Computed values

| Crystal | Symmetry | Method | Formation energy [eV/atom] |
|---|---|---|---|
| Pd5Ga7 | R-3m | DFT (r2SCAN) | -0.5 |